* amorphous oxide of In and Zn in the atomic ratio 1:5, In atom (with a share of the trapped electrons; neighbours O at 2.13, 2.17 and 2.35 Å; nearest metal Zn at 2.64 Å; 2.64 Å from the defect) at interstitial H (charge -1; as a hydroxyl; nearest metals Zn at 2.2 Å, Zn at 2.3 Å, Zn at 2.4 Å, Zn at 2.4 Å and Zn at 2.5 Å): r²SCAN (remark: not checked against measurements; a learned potential made the glass; metals trap two of the electrons, and in HSE06 such forms are almost never as stable as charge +1; includes a lasting rearrangement of the glass; without the cell's charged background, about 0.2 eV higher per unit of positive charge; with the core hole its sign may differ) initial-state In 1s binding-energy shift (relative to its element's mean in the defect-free film) 0.59 eV, initial-state In 1s binding-energy shift (relative to the same atom without the defect) 0.38 eV
* La-substituted polar orthorhombic HfO₂ with La on 6.25% of cation sites and 1.56% of the O sites vacant to compensate it, Hf₃₀La₂O₆₃ SQS supercell, one configuration, matched to the polar phase's (001) plane at +1% biaxial strain, own lowest-energy orientation: HSE06 on r²SCAN+rVV10 geometries (remark: not checked against measurements) energy relative to the polar Pca21 film -2.0 meV per formula unit
* amorphous oxide of Ga and Zn in the atomic ratio 2:1, O atom (bonded to 1 Ga and 2 Zn; 2.99 Å from the defect) at an O vacancy holding one H (charge +1; as H on metal; the missing O was bonded to 3 Ga; nearest metals Ga at 1.8 Å, Ga at 1.9 Å, Ga at 2.8 Å, Ga at 3.5 Å and Ga at 3.7 Å): HSE06 on r²SCAN geometries (remark: such values missed their lab check; a learned potential made the glass; includes a lasting rearrangement of the glass) quadrupole coupling C_Q of ¹⁷O -4.43 MHz
* non-crystalline La₂Si₂O₇, reaction La-O + HCl → La-Cl + H-O of one molecule with one La-O bond, site: one bond selected for low TS energy, length: 2.43 Å, attacked La neighbours: 9 O, leaving O neighbours: 1 Si + 2 La, angles to the bond at O: 103°, 110°: rev-vdW-DF2 on r²SCAN+rVV10 geometries (remark: the same calculation in r2SCAN+rVV10 missed its lab check on reaction energies; a learned potential made the glass; other bonds change too; the search is unsure in glasses with a metal; the molecule falls apart with no barrier; the attacked bond doesn't fully break) reaction energy (from the free gas and the empty glass, negative if favourable) -1.24 eV